Q: What does r2SCAN+U give for Fe₂CaBa₃O₉ [P6₃/mmc]?
A: The vibrational free energy (50 K) is 58 meV/atom, the vibrational free energy (100 K) is 56 meV/atom, the vibrational free energy (200 K) is 44 meV/atom, the vibrational free energy (298 K) is 25 meV/atom, the vibrational free energy (600 K) is -73 meV/atom and the vibrational free energy (1000 K) is -259 meV/atom.

Task: estimate the r2SCAN+rVV10 result for Cd₃MgTe₄ [P4̄3m].
Answer: vibrational free energy (50 K) 20 meV/atom, vibrational free energy (100 K) 12 meV/atom, vibrational free energy (200 K) -18 meV/atom, vibrational free energy (298 K) -60 meV/atom, vibrational free energy (600 K) -231 meV/atom and vibrational free energy (1000 K) -517 meV/atom

Q: What does DFT (r2SCAN) give for HfCaLi₂F₈ [I4̄]?
A: The vibrational free energy (50 K) is 57 meV/atom, the vibrational free energy (100 K) is 55 meV/atom, the vibrational free energy (200 K) is 46 meV/atom, the vibrational free energy (298 K) is 28 meV/atom, the vibrational free energy (600 K) is -64 meV/atom and the vibrational free energy (1000 K) is -244 meV/atom.

Task: estimate the DFT (r2SCAN) result for CdBeO2 [I-42d].
Answer: vibrational free energy (50 K) 78 meV/atom, vibrational free energy (100 K) 76 meV/atom, vibrational free energy (200 K) 68 meV/atom, vibrational free energy (298 K) 53 meV/atom, vibrational free energy (600 K) -27 meV/atom and vibrational free energy (1000 K) -185 meV/atom

Q: What does DFT (r2SCAN) give for MgZn2F6 [P-31m]?
A: The vibrational free energy (50 K) is 52 meV/atom, the vibrational free energy (100 K) is 50 meV/atom, the vibrational free energy (200 K) is 40 meV/atom, the vibrational free energy (298 K) is 21 meV/atom, the vibrational free energy (600 K) is -77 meV/atom and the vibrational free energy (1000 K) is -264 meV/atom.

Q: What does r2SCAN+U give for Co₃Ca₂O₈ [P1̄]?
A: The vibrational free energy (50 K) is 76 meV/atom, the vibrational free energy (100 K) is 76 meV/atom, the vibrational free energy (200 K) is 70 meV/atom, the vibrational free energy (298 K) is 58 meV/atom, the vibrational free energy (600 K) is -14 meV/atom and the vibrational free energy (1000 K) is -162 meV/atom.

Q: What does DFT (r2SCAN) give for YCe₃La₄N₈ [R3̄m]?
A: The vibrational free energy (50 K) is 38 meV/atom, the vibrational free energy (100 K) is 36 meV/atom, the vibrational free energy (200 K) is 21 meV/atom, the vibrational free energy (298 K) is -4 meV/atom, the vibrational free energy (600 K) is -123 meV/atom and the vibrational free energy (1000 K) is -338 meV/atom.

Q: What does DFT (r2SCAN) give for K3(B12H12)Br [R-3m]?
A: The vibrational free energy (50 K) is 170 meV/atom, the vibrational free energy (100 K) is 168 meV/atom, the vibrational free energy (200 K) is 160 meV/atom, the vibrational free energy (298 K) is 149 meV/atom, the vibrational free energy (600 K) is 94 meV/atom and the vibrational free energy (1000 K) is -20 meV/atom.

Q: What does DFT (r2SCAN) give for Ga₂Mn [P4/mmm]?
A: The vibrational free energy (50 K) is 32 meV/atom, the vibrational free energy (100 K) is 29 meV/atom, the vibrational free energy (200 K) is 11 meV/atom, the vibrational free energy (298 K) is -18 meV/atom, the vibrational free energy (600 K) is -148 meV/atom and the vibrational free energy (1000 K) is -381 meV/atom.

Q: What does DFT (r2SCAN) give for TaGaPtO₆ [P4₂nm]?
A: The vibrational free energy (50 K) is 73 meV/atom, the vibrational free energy (100 K) is 72 meV/atom, the vibrational free energy (200 K) is 64 meV/atom, the vibrational free energy (298 K) is 49 meV/atom, the vibrational free energy (600 K) is -31 meV/atom and the vibrational free energy (1000 K) is -191 meV/atom.

Task: estimate the r2SCAN+rVV10 result for rhombohedral phosphorus.
Answer: vibrational free energy (50 K) 49 meV/atom, vibrational free energy (100 K) 48 meV/atom, vibrational free energy (200 K) 38 meV/atom, vibrational free energy (298 K) 19 meV/atom, vibrational free energy (600 K) -78 meV/atom and vibrational free energy (1000 K) -265 meV/atom

Task: estimate the DFT (r2SCAN) result for η-Fe₃Nb₃N.
Answer: vibrational free energy (50 K) 46 meV/atom, vibrational free energy (100 K) 44 meV/atom, vibrational free energy (200 K) 32 meV/atom, vibrational free energy (298 K) 10 meV/atom, vibrational free energy (600 K) -98 meV/atom and vibrational free energy (1000 K) -298 meV/atom

Q: What does r2SCAN+U give for NbTiO₄ [C2/m]?
A: The vibrational free energy (50 K) is 69 meV/atom, the vibrational free energy (100 K) is 68 meV/atom, the vibrational free energy (200 K) is 60 meV/atom, the vibrational free energy (298 K) is 45 meV/atom, the vibrational free energy (600 K) is -36 meV/atom and the vibrational free energy (1000 K) is -198 meV/atom.

Task: estimate the DFT (r2SCAN) result for ferroelectric cesium dihydrogen phosphate.
Answer: vibrational free energy (50 K) 133 meV/atom, vibrational free energy (100 K) 130 meV/atom, vibrational free energy (200 K) 117 meV/atom, vibrational free energy (298 K) 99 meV/atom, vibrational free energy (600 K) 16 meV/atom and vibrational free energy (1000 K) -140 meV/atom

Q: What does DFT (r2SCAN) give for TaCuAg₂S₄ [Pmn2₁]?
A: The vibrational free energy (50 K) is 32 meV/atom, the vibrational free energy (100 K) is 25 meV/atom, the vibrational free energy (200 K) is 1 meV/atom, the vibrational free energy (298 K) is -33 meV/atom, the vibrational free energy (600 K) is -180 meV/atom and the vibrational free energy (1000 K) is -433 meV/atom.

Q: What does DFT (r2SCAN) give for ZnAgMg₄ [I422]?
A: The vibrational free energy (50 K) is 30 meV/atom, the vibrational free energy (100 K) is 26 meV/atom, the vibrational free energy (200 K) is 7 meV/atom, the vibrational free energy (298 K) is -24 meV/atom, the vibrational free energy (600 K) is -159 meV/atom and the vibrational free energy (1000 K) is -398 meV/atom.

Q: What does DFT (r2SCAN) give for Ga₁₂CoU₄ [Im3̄m]?
A: The vibrational free energy (50 K) is 25 meV/atom, the vibrational free energy (100 K) is 21 meV/atom, the vibrational free energy (200 K) is -1 meV/atom, the vibrational free energy (298 K) is -34 meV/atom, the vibrational free energy (600 K) is -179 meV/atom and the vibrational free energy (1000 K) is -431 meV/atom.

Q: What does r2SCAN+U give for ZnMnO₅P [C2/c]?
A: The vibrational free energy (50 K) is 82 meV/atom, the vibrational free energy (100 K) is 81 meV/atom, the vibrational free energy (200 K) is 72 meV/atom, the vibrational free energy (298 K) is 56 meV/atom, the vibrational free energy (600 K) is -25 meV/atom and the vibrational free energy (1000 K) is -185 meV/atom.

Task: estimate the DFT (r2SCAN) result for natroxalate (sodium oxalate).
Answer: vibrational free energy (50 K) 99 meV/atom, vibrational free energy (100 K) 97 meV/atom, vibrational free energy (200 K) 87 meV/atom, vibrational free energy (298 K) 71 meV/atom, vibrational free energy (600 K) -12 meV/atom and vibrational free energy (1000 K) -170 meV/atom

Q: What does r2SCAN+rVV10 give for Hg3CdSe4 [Pmn21]?
A: The vibrational free energy (50 K) is 16 meV/atom, the vibrational free energy (100 K) is 6 meV/atom, the vibrational free energy (200 K) is -29 meV/atom, the vibrational free energy (298 K) is -75 meV/atom, the vibrational free energy (600 K) is -261 meV/atom and the vibrational free energy (1000 K) is -567 meV/atom.

Task: estimate the r2SCAN+U result for iron borate [Pnma].
Answer: vibrational free energy (50 K) 99 meV/atom, vibrational free energy (100 K) 99 meV/atom, vibrational free energy (200 K) 93 meV/atom, vibrational free energy (298 K) 83 meV/atom, vibrational free energy (600 K) 19 meV/atom and vibrational free energy (1000 K) -116 meV/atom

Task: estimate the DFT (r2SCAN) result for Ni₄MgY [F4̄3m].
Answer: vibrational free energy (50 K) 35 meV/atom, vibrational free energy (100 K) 32 meV/atom, vibrational free energy (200 K) 17 meV/atom, vibrational free energy (298 K) -9 meV/atom, vibrational free energy (600 K) -131 meV/atom and vibrational free energy (1000 K) -352 meV/atom

Q: What does DFT (r2SCAN) give for V₂ScYO₈ [I4̄m2]?
A: The vibrational free energy (50 K) is 73 meV/atom, the vibrational free energy (100 K) is 72 meV/atom, the vibrational free energy (200 K) is 63 meV/atom, the vibrational free energy (298 K) is 47 meV/atom, the vibrational free energy (600 K) is -37 meV/atom and the vibrational free energy (1000 K) is -203 meV/atom.

Q: What does DFT (r2SCAN) give for Er₂SiO₄S [Cmce]?
A: The vibrational free energy (50 K) is 71 meV/atom, the vibrational free energy (100 K) is 69 meV/atom, the vibrational free energy (200 K) is 58 meV/atom, the vibrational free energy (298 K) is 41 meV/atom, the vibrational free energy (600 K) is -49 meV/atom and the vibrational free energy (1000 K) is -223 meV/atom.

Q: What does DFT (r2SCAN) give for Pt2Ga3 [P-3m1]?
A: The vibrational free energy (50 K) is 23 meV/atom, the vibrational free energy (100 K) is 18 meV/atom, the vibrational free energy (200 K) is -7 meV/atom, the vibrational free energy (298 K) is -42 meV/atom, the vibrational free energy (600 K) is -196 meV/atom and the vibrational free energy (1000 K) is -460 meV/atom.

Task: estimate the r2SCAN+rVV10 result for C₁₂H₁₄CuN₄O₅ [C2].
Answer: vibrational free energy (50 K) 204 meV/atom, vibrational free energy (100 K) 203 meV/atom, vibrational free energy (200 K) 197 meV/atom, vibrational free energy (298 K) 188 meV/atom, vibrational free energy (600 K) 140 meV/atom and vibrational free energy (1000 K) 39 meV/atom

Q: What does r2SCAN+rVV10 give for Al₂Sr₃As₄ [C2/c]?
A: The vibrational free energy (50 K) is 30 meV/atom, the vibrational free energy (100 K) is 26 meV/atom, the vibrational free energy (200 K) is 5 meV/atom, the vibrational free energy (298 K) is -26 meV/atom, the vibrational free energy (600 K) is -165 meV/atom and the vibrational free energy (1000 K) is -408 meV/atom.

Q: What does DFT (r2SCAN) give for tricalcium silicate [P6₃mc]?
A: The vibrational free energy (50 K) is 71 meV/atom, the vibrational free energy (100 K) is 70 meV/atom, the vibrational free energy (200 K) is 62 meV/atom, the vibrational free energy (298 K) is 47 meV/atom, the vibrational free energy (600 K) is -36 meV/atom and the vibrational free energy (1000 K) is -200 meV/atom.

Task: estimate the r2SCAN+rVV10 result for 3R-niobium diselenide.
Answer: vibrational free energy (50 K) 32 meV/atom, vibrational free energy (100 K) 29 meV/atom, vibrational free energy (200 K) 12 meV/atom, vibrational free energy (298 K) -17 meV/atom, vibrational free energy (600 K) -146 meV/atom and vibrational free energy (1000 K) -376 meV/atom

Q: What does r2SCAN+rVV10 give for SnTeSe4 [P2/m]?
A: The vibrational free energy (50 K) is 22 meV/atom, the vibrational free energy (100 K) is 16 meV/atom, the vibrational free energy (200 K) is -10 meV/atom, the vibrational free energy (298 K) is -48 meV/atom, the vibrational free energy (600 K) is -207 meV/atom and the vibrational free energy (1000 K) is -478 meV/atom.

Q: What does DFT (r2SCAN) give for Zn₃CdSe₄ [P4̄3m]?
A: The vibrational free energy (50 K) is 26 meV/atom, the vibrational free energy (100 K) is 21 meV/atom, the vibrational free energy (200 K) is -2 meV/atom, the vibrational free energy (298 K) is -36 meV/atom, the vibrational free energy (600 K) is -184 meV/atom and the vibrational free energy (1000 K) is -440 meV/atom.

Q: What does DFT (r2SCAN) give for Mn₅B₆ [Cmmm]?
A: The vibrational free energy (50 K) is 83 meV/atom, the vibrational free energy (100 K) is 83 meV/atom, the vibrational free energy (200 K) is 78 meV/atom, the vibrational free energy (298 K) is 67 meV/atom, the vibrational free energy (600 K) is 2 meV/atom and the vibrational free energy (1000 K) is -139 meV/atom.